Calculated properties

crystal; system; functional; remark; core-level Hf 4f7/2 binding-energy shift (relative to the substrate's own line) [eV]
aminated (001) surface of monoclinic HfO₂ with 3.8 bridging NH₂ and 3.8 bridging OH groups per nm²; "surface Hf atom (bonded to 5 O and N, and to C of the adsorbate; 1.3 Å below the adsorbate-free surface's top heavy atom) beside intact adsorbed CO, coverage 0.95 per nm²"; PBEsol ΔSCF on r²SCAN+rVV10 geometries; "its lab check passed, but had no case like this; the surface is metastable, as it has a lower form; less sure for a transition metal in a compound"; -0.16